Calculated properties

MACE-MPA-0 (machine-learned potential) run on AgAuK2Te2 [P-6m2] finished: stiffness matrix element C44 = 7.08 GPa, isotropic Poisson ratio (VRH) = 0.279, aggregate compressional wave velocity VP = 2.736 km/s, polycrystalline transverse sound velocity = 1.514 km/s, θD^el = 155.9 K
DFT-r2SCAN run on Ga3Ti4V(101) [I4/mcm], 11.0 Å slab (remark: doubtful) finished: total magnetic moment per atom = 0.43 μ_B/atom
HISS run on AlCo2Mo(110) [P4/mmm], 3.8 Å slab finished: D(E) averaged from about 0.2 eV below to about 0.2 eV above EF = 0.533 states/eV per atom
DFT (LDA) run on ZnAg [Fd-3m] finished: D(E) averaged from about 0.4 eV below to about 0.4 eV above EF = 0.256 states/eV per atom
TPSS run on CdK2S4Sn [C2], I_{S} defect (site 2 of 2), I doping level: 25% finished: computed energy of the lowest unoccupied state relative to the highest occupied state = 0.000 eV
DFT-HSE06 run on Ir2La3PtSn3(10-10) [P-62m], 6.5 Å slab finished: work function φ = 2.50 eV
DFT-r2SCAN run on MnIr3 [P-6m2], (11-20) surface, 6.7 Å film (remark: doubtful) finished: computed band gap Eg = 0.00 eV
HSE06+D3 run on ordered W0.5Mo0.5S1.5Se0.5 [Pmc2_1], 2D form, thickness 1 layer finished: average nearest-neighbour interatomic distance = 2.404 Å, out-of-plane distance between the outermost atoms = 3.257 Å, cell parameter a = 3.175 Å, unit-cell edge length b = 5.493 Å
DFT (LDA) run on PtBiSb [P213], (001) surface, 6.6 Å film finished: D(E) averaged from about 0.2 eV below to about 0.2 eV above EF = 0.317 states/eV per atom
DFT-r2SCAN run on AuBaMg2Pt [I4mm] finished: cell parameter a = 4.410 Å, unit cell dimension c = 12.29 Å, volumetric mass density = 8.033 g/cc, average nearest-neighbour interatomic distance = 2.861 Å, minimum nearest-neighbour distance = 2.691 Å
DFT (LDA) run on In8P4As3Sb [P3m1], neutral P vacancy (site 3 of 4), 48-atom cell finished: computed energy of the lowest unoccupied state relative to the highest occupied state = 0.000 eV
BLYP run on BMg3N3(110) [P4/mmm], 4.4 Å slab (remark: doubtful: it includes the strain energy of another functional's geometry) finished: surface energy per unit area = 0.49 J/m²
DFT-PBEsol run on O3SbTl [R-3], Sb_{i}^{×} defect, 30-atom simulation cell, with respect to the elemental phases finished: E_form = 2.46 eV
optB88-vdW run on rhombohedral InSe, Au_{In} defect (site 2 of 2), Au doping level: 25% finished: computed energy of the lowest unoccupied state relative to the highest occupied state = 0.000 eV
DFT-HSE06 run on NbRh [P4/mmm], Mo substituting for Rh, 1 in 16 finished: D(E) averaged from about 0.4 eV below to about 0.4 eV above EF = 0.655 states/eV per atom
DFT-PBEsol run on Nb4B2SnAs [P-6m2], (11-20) surface, 5.0 Å film finished: work function φ = 4.08 eV